| compound | symmetry | system | method | remark | result |
|---|---|---|---|---|---|
| HfZrN2 | Pmma | - | SevenNet-0 (machine-learned potential) | - | min. optical phonon freq. at Γ (imag. as negative) 111.3 cm^-1 |
| ZrTaTi2Ge2 | P4mm | - | PET-OMat-S (machine-learned potential) | - | min. optical phonon freq. at Γ (imag. as negative) 99.32 cm^-1 |
| Sn2ZnZr | P4/mmm | - | PET-OMat-S (machine-learned potential) | - | min. optical phonon freq. at Γ (imag. as negative) 65.07 cm^-1 |
| LaPbS2F | P4/nmm | on the lattice of BaLaS2F | HSE06 | - | min. optical phonon freq. at Γ (imag. as negative) -73.55 cm^-1 |
| A15 IrV3 | - | +3.6% biaxial strain in the (111) plane | PBEsol | - | min. optical phonon freq. at Γ (imag. as negative) 124.6 cm^-1 |
| InGa2AsSb2 | I-4m2 | - | r²SCAN | - | min. optical phonon freq. at Γ (imag. as negative) 41.15 cm^-1; Tr(κL)/3 at room temperature 11.13 W m-1 K-1; phonon thermal conductivity κph in the plane normal to c at room temperature 12.34 W m-1 K-1; directionally averaged lattice thermal conductivity at room temperature without isotope scattering 11.25 W m-1 K-1 |
| AlGa2In3P6 | Pmm2 | - | r²SCAN | - | min. optical phonon freq. at Γ (imag. as negative) 54.20 cm^-1; Tr(κL)/3 at room temperature 30.38 W m-1 K-1; directionally averaged lattice thermal conductivity at room temperature without isotope scattering 30.79 W m-1 K-1 |
| GaScN2 | P2/m | - | r²SCAN | - | min. optical phonon freq. at Γ (imag. as negative) 64.46 cm^-1; mean electronic dielectric constant ε∞ 8.311; long-wavelength index of refraction (isotropic average) 2.883 |
| AlCuTi | Immm | - | PBEsol | - | min. optical phonon freq. at Γ (imag. as negative) -30.85 cm^-1 |
| AgScS2 | P3m1 | - | SevenNet-0 (machine-learned potential) | - | min. optical phonon freq. at Γ (imag. as negative) 42.19 cm^-1 |
| CrB-type NbB | Cmcm | - | PET-OMat-S (machine-learned potential) | - | min. optical phonon freq. at Γ (imag. as negative) 215.9 cm^-1 |
| Sr2CrNbO6 | C2/m | +3% uniaxial strain along [010], other dimensions held | r²SCAN | not the ground state | min. optical phonon freq. at Γ (imag. as negative) -41.31 cm^-1 |
| Sn2TiVC4 | P3m1 | - | PBEsol | - | min. optical phonon freq. at Γ (imag. as negative) 54.41 cm^-1 |
| InCo2Hf | Fm-3m | - | r²SCAN | - | min. optical phonon freq. at Γ (imag. as negative) 167.6 cm^-1 |
| Cu3N | Pm-3m | +0.75% biaxial strain in the (001) plane | PET-OMat-S (machine-learned potential) | - | min. optical phonon freq. at Γ (imag. as negative) 93.25 cm^-1 |
| chalcopyrite ZnGeAs2 | I-42d | -2% uniaxial strain along [100] | HSE06 | - | min. optical phonon freq. at Γ (imag. as negative) 73.23 cm^-1 |
| ZnInNO | Pmc21 | - | SevenNet-l3i5 (machine-learned potential) | - | min. optical phonon freq. at Γ (imag. as negative) 74.12 cm^-1 |
| PbBaF6 | R-3 | +4.5% shear strain between [1-100] and [0001] | r²SCAN | - | min. optical phonon freq. at Γ (imag. as negative) 87.25 cm^-1; mean electronic dielectric constant ε∞ 2.586; long-wavelength index of refraction (isotropic average) 1.608 |
| WMo3O12 | P1 | +3% biaxial strain in the (001) plane | r²SCAN | - | min. optical phonon freq. at Γ (imag. as negative) 48.48 cm^-1; mean electronic dielectric constant ε∞ 5.297; long-wavelength index of refraction (isotropic average) 2.302 |
| ZnSr3O4 | I-42m | - | PBEsol | - | min. optical phonon freq. at Γ (imag. as negative) 107.6 cm^-1; mean electronic dielectric constant ε∞ 4.027; long-wavelength index of refraction (isotropic average) 2.007; double refraction (ne − no) -0.100 |
| Al2NP | P3m1 | +1.6% biaxial strain in the (11-20) plane | PBEsol | - | min. optical phonon freq. at Γ (imag. as negative) 146.9 cm^-1 |
| AuAgBa2O4 | C2/m | - | MACE-MPA-0 (machine-learned potential) | - | min. optical phonon freq. at Γ (imag. as negative) 46.58 cm^-1 |
| GaNi4Y | Cmmm | - | HSE06 | - | min. optical phonon freq. at Γ (imag. as negative) 102.9 cm^-1 |
| GaNi4Hf | Cmmm | - | SevenNet-0 (machine-learned potential) | - | min. optical phonon freq. at Γ (imag. as negative) -59.73 cm^-1 |